First-principles data

compound & space group & method & enthalpy of formation [eV atom⁻¹] \\
\hline
AlGa4N3O3 & Pmm2 & DFT-r2SCAN & -1.39 \\
Zn3Pt & #194 & OFR2 & -0.36 \\
Bi4SSe3Te2 & #160 & MACE-MPA-0+D3(BJ) (machine-learned potential) & -0.37 \\
GaIn2AsSb2 & #44 & DFT-r2SCAN & -0.26 \\